DFT results

formula, case, functional, remark, result
"180° domain wall parallel to (11-20) in Al0.250Ga0.750N (wurtzite, P6_3mc)", "armchair inversion domain wall, one random 240-site supercell", HSE06 on r2SCAN+rVV10 geometries, not checked against measurements, domain wall formation energy (DWE) 359 mJ/m²; mean barrier for uniform one-step translation of the domain wall without kinks or nuclei 342 mJ/m²
"180° domain wall parallel to (10-10) in Al0.500Mg0.250Ti0.250N (wurtzite, P6_3mc)", "inversion domain boundary of zigzag IDB* type, one randomly generated alloy arrangement with 216 sites", PBEsol on r2SCAN+rVV10 geometries, not checked against measurements, domain wall formation energy (DWE) 154 mJ/m²; mean barrier for uniform one-step translation of the domain wall without kinks or nuclei 252 mJ/m²
180° domain wall on (100) in polar orthorhombic (Pca21) ZrO2, "-2% biaxial strain ⊥ polar axis, tetragonal motif kept, polar layers shifted half a cell", LDA on r2SCAN+rVV10 geometries, not checked against measurements; the cell's two walls may interact, "domain wall formation energy (DWE) 309.9 mJ/m²; coherent domain-wall motion barrier per step, with O kept in its cation tetrahedron 27.7 mJ/m²"
"180° domain wall parallel to (21-30) in AlN (wurtzite, P6_3mc)", "kinked IDB*, kink spacing 2½ cells, migrating by kink motion, +3% biaxial strain perpendicular to the polar axis", DFT (r2SCAN), not checked against measurements, "domain wall formation energy (DWE) 239 mJ/m²; ΔE‡ for a one-step displacement of the whole domain wall, per wall area 146.8 mJ/m²; difference in polarization between the domains on either side of the wall 241.9 μC/cm2"
180-degree domain wall lying in the (100) plane of tetragonal Pb0.667Sr0.333TiO3, "180-site random alloy, single realization", LDA on r2SCAN+rVV10 geometries, not checked against measurements, domain wall formation energy (DWE) 79 mJ/m²
the 180° domain wall on (100) in polar orthorhombic (Pca21) Zr0.75Hf0.25O2, "with the tetragonal pattern reversed and the polar layers in register, cations ordered with one Hf in each 12-atom cell", HSE06 on r2SCAN+rVV10 geometries, not checked against measurements, "domain wall formation energy (DWE) 292 mJ/m²; DW motion barrier, whole wall one step, O crossing the cation plane 47.8 mJ/m²"
"180° domain wall parallel to (31-40) in MgTe (wurtzite, P6_3mc)", "kinked IDB*, kink spacing 3½ cells, migrating by kink motion, -3% biaxial strain perpendicular to the polar axis", LDA on r2SCAN+rVV10 geometries, not checked against measurements, "domain wall formation energy (DWE) 102.8 mJ/m²; ΔE‡ for a one-step displacement of the whole domain wall, per wall area 51.1 mJ/m²"
180° domain wall on (010) in polar orthorhombic (Pca21) Zr0.875Ce0.125O2, "tetragonal distortion of opposite sign in the two domains, polar layers at the same height, Pbca locally, 1 random configuration, cell size 168 sites", LDA on r2SCAN+rVV10 geometries, not checked against measurements, "domain wall formation energy (DWE) -27 mJ/m²; mean barrier for the wall to move one step, held flat (with oxygen crossing the cation plane) 254 mJ/m²"
the 180° domain wall on (31-40) in wurtzite ZnO, "an IDB* with a kink every 3½ cells, whose step moves those kinks, at +3% biaxial strain across the polar axis", DFT (PBEsol), not checked against measurements, "domain wall formation energy (DWE) 142.9 mJ/m²; ΔE‡ for a one-step displacement of the whole domain wall, per wall area 40.0 mJ/m²; difference in polarization between the domains on either side of the wall 145.6 μC/cm2"
180° domain wall on (010) in polar orthorhombic (Pca21) HfO2, "with the tetragonal pattern reversed and the polar layers shifted by half a cell, at -2% biaxial strain across the polar axis", DFT (PBEsol), not checked against measurements; a lower form on the path isn't counted, "domain wall formation energy (DWE) 275.9 mJ/m²; coherent domain-wall motion barrier per step, with O kept in its cation tetrahedron 470.4 mJ/m²"
"180° domain wall parallel to (10-10) in Al0.500Zn0.250Ti0.250N (wurtzite, P6_3mc)", "inversion domain boundary of zigzag IDB* type, one randomly generated alloy arrangement with 216 sites", LDA on r2SCAN+rVV10 geometries, not checked against measurements, domain wall formation energy (DWE) 177 mJ/m²; mean barrier for uniform one-step translation of the domain wall without kinks or nuclei 284 mJ/m²
"180° domain wall parallel to (31-40) in GaP (wurtzite, P6_3mc)", "array of kinks spaced 3.5 cells apart on an IDB*, wall moves as the kinks move", LDA on r2SCAN+rVV10 geometries, not checked against measurements, "domain wall formation energy (DWE) 288.8 mJ/m²; ΔE‡ for a one-step displacement of the whole domain wall, per wall area 143.3 mJ/m²"
"180° domain wall parallel to (21-30) in SiC (wurtzite, P6_3mc)", "kinked IDB*, kink spacing 2½ cells, migrating by kink motion, +4% biaxial strain perpendicular to the polar axis", r2SCAN+rVV10, not checked against measurements, "domain wall formation energy (DWE) 438.3 mJ/m²; ΔE‡ for a one-step displacement of the whole domain wall, per wall area 329.7 mJ/m²; critical field for barrierless motion of the entire domain wall at 0 K 33 MV/cm; difference in polarization between the domains on either side of the wall 353.5 μC/cm2"
the 180° domain wall on (10-10) in wurtzite Ga0.917In0.083N, "the zigzag inversion boundary IDB*, one random arrangement of 216 sites", HSE06 on r2SCAN+rVV10 geometries, not checked against measurements, domain wall formation energy (DWE) 288 mJ/m²; mean barrier for uniform one-step translation of the domain wall without kinks or nuclei 568 mJ/m²
"180° domain wall parallel to (11-20) in Al0.917Sc0.042B0.042N (wurtzite, P6_3mc)", "armchair inversion domain wall, one random 240-site supercell", r2SCAN+rVV10, not checked against measurements, domain wall formation energy (DWE) 283 mJ/m²; mean barrier for uniform one-step translation of the domain wall without kinks or nuclei 276 mJ/m²
"180° domain wall parallel to (21-30) in InN (wurtzite, P6_3mc)", "array of kinks spaced 2.5 cells apart on an IDB*, wall moves as the kinks move", r2SCAN+rVV10, not checked against measurements; one structure has almost no gap, "domain wall formation energy (DWE) 256.7 mJ/m²; ΔE‡ for a one-step displacement of the whole domain wall, per wall area 135.2 mJ/m²"
"180° domain wall parallel to (21-30) in CdS (wurtzite, P6_3mc)", "array of kinks spaced 2.5 cells apart on an IDB*, wall moves as the kinks move", HSE06 on r2SCAN+rVV10 geometries, not checked against measurements, "domain wall formation energy (DWE) 107.2 mJ/m²; ΔE‡ for a one-step displacement of the whole domain wall, per wall area 62.5 mJ/m²"
"180° domain wall parallel to (31-40) in CuBr (wurtzite, P6_3mc)", "kinked IDB*, kink spacing 3½ cells, migrating by kink motion, +3% biaxial strain perpendicular to the polar axis", r2SCAN+rVV10, not checked against measurements, "domain wall formation energy (DWE) 18.4 mJ/m²; ΔE‡ for a one-step displacement of the whole domain wall, per wall area 20.4 mJ/m²; critical field for barrierless motion of the entire domain wall at 0 K 19 MV/cm; difference in polarization between the domains on either side of the wall 53.6 μC/cm2"
180-degree domain wall lying in the (110) plane of tetragonal BaTiO3, with a and b clamped to SrTiO3, DFT (r2SCAN), not checked against measurements, "domain wall formation energy (DWE) 29 mJ/m²; ΔE‡ for a one-step displacement of the whole domain wall, per wall area 93.5 mJ/m²; difference in polarization between the domains on either side of the wall 99.5 μC/cm2"
"180° domain wall parallel to (10-10) in Al0.667Gd0.333N (wurtzite, P6_3mc)", "inversion domain boundary of zigzag IDB* type, one randomly generated alloy arrangement with 216 sites", r2SCAN on r2SCAN+rVV10 geometries, not checked against measurements; the walls aren't all flat, domain wall formation energy (DWE) 100 mJ/m²; mean barrier for uniform one-step translation of the domain wall without kinks or nuclei 377 mJ/m²
the 180° domain wall on (10-10) in wurtzite Ga0.917La0.083N, "the zigzag inversion boundary IDB*, one random arrangement of 216 sites", r2SCAN+rVV10, not checked against measurements, domain wall formation energy (DWE) 231 mJ/m²; mean barrier for uniform one-step translation of the domain wall without kinks or nuclei 537 mJ/m²
"180° domain wall parallel to (11-20) in Al0.250In0.750N (wurtzite, P6_3mc)", "armchair inversion domain wall, one random 240-site supercell", HSE06 on r2SCAN+rVV10 geometries, not checked against measurements, domain wall formation energy (DWE) 256 mJ/m²; mean barrier for uniform one-step translation of the domain wall without kinks or nuclei 275 mJ/m²
"180° domain wall parallel to (21-30) in Al0.750Sc0.250N (wurtzite, P6_3mc)", "IDB*-type boundary kinked every 2½ cells, advancing by displacement of its kinks, a single 216-site random arrangement", r2SCAN+rVV10, not checked against measurements, domain wall formation energy (DWE) 238 mJ/m²
"180° domain wall parallel to (10-10) in Zn0.583Mg0.417O (wurtzite, P6_3mc)", "inversion domain boundary of zigzag IDB* type, one randomly generated alloy arrangement with 216 sites", PBEsol on r2SCAN+rVV10 geometries, not checked against measurements, domain wall formation energy (DWE) 150 mJ/m²; mean barrier for uniform one-step translation of the domain wall without kinks or nuclei 198 mJ/m²
180° domain wall on (10-10) in R3c LiTaO3, X domain wall under a biaxial strain of -2% normal to the polar axis, DFT (PBEsol), not checked against measurements, "domain wall formation energy (DWE) 92.1 mJ/m²; ΔE‡ for a one-step displacement of the whole domain wall, per wall area 20.0 mJ/m²; difference in polarization between the domains on either side of the wall 127.9 μC/cm2"
the 180° domain wall on (21-30) in wurtzite Al0.750Y0.250N, "an IDB* with a kink every 2½ cells, whose step moves those kinks, one random arrangement of 216 sites", r2SCAN+rVV10, not checked against measurements; a lower form on the path isn't counted, domain wall formation energy (DWE) 223 mJ/m²
"180° domain wall parallel to (10-10) in Al0.833Sc0.083Ga0.083N (wurtzite, P6_3mc)", "inversion domain boundary of zigzag IDB* type, one randomly generated alloy arrangement with 216 sites", r2SCAN on r2SCAN+rVV10 geometries, not checked against measurements, domain wall formation energy (DWE) 228 mJ/m²; mean barrier for uniform one-step translation of the domain wall without kinks or nuclei 523 mJ/m²
180° domain wall on (010) in polar orthorhombic (Pca21) Hf0.5Zr0.5O2, "with the tetragonal pattern kept and the polar layers in register, cations ordered in planes that alternate along c, at -1% biaxial strain across the polar axis", r2SCAN+rVV10, not checked against measurements, "domain wall formation energy (DWE) 410.1 mJ/m²; coherent domain-wall motion barrier per step, with O kept in its cation tetrahedron 29.5 mJ/m²; critical electric field for barrier-free sideways motion of the whole domain boundary at 0 K, with no O leaving its cation tetrahedron 2.3 MV/cm; polarization change across the domain wall, O staying in its cation tetrahedron 114.2 μC/cm2; excess length normal to the domain wall 9 pm"
180° domain wall on (010) in polar orthorhombic (Pca21) Hf0.929La0.036Ta0.036O2, "tetragonal distortion of opposite sign in the two domains, polar layers at the same height, Pbca locally, 1 random configuration, cell size 168 sites", PBEsol on r2SCAN+rVV10 geometries, not checked against measurements, domain wall formation energy (DWE) -48 mJ/m²
"180° domain wall parallel to (11-20) in Al0.833Ga0.167N (wurtzite, P6_3mc)", "armchair inversion domain wall, one random 240-site supercell", r2SCAN+rVV10, not checked against measurements, domain wall formation energy (DWE) 316 mJ/m²; mean barrier for uniform one-step translation of the domain wall without kinks or nuclei 321 mJ/m²
"180° domain wall parallel to (21-30) in MgS (wurtzite, P6_3mc)", "array of kinks spaced 2.5 cells apart on an IDB*, wall moves as the kinks move", HSE06 on r2SCAN+rVV10 geometries, not checked against measurements, "domain wall formation energy (DWE) 87.3 mJ/m²; ΔE‡ for a one-step displacement of the whole domain wall, per wall area 66.6 mJ/m²"
"180° domain wall parallel to (31-40) in LiI (wurtzite, P6_3mc)", "kinked IDB*, kink spacing 3½ cells, migrating by kink motion, +3% biaxial strain perpendicular to the polar axis", HSE06 on r2SCAN+rVV10 geometries, not checked against measurements, "domain wall formation energy (DWE) 16.7 mJ/m²; ΔE‡ for a one-step displacement of the whole domain wall, per wall area 9.9 mJ/m²"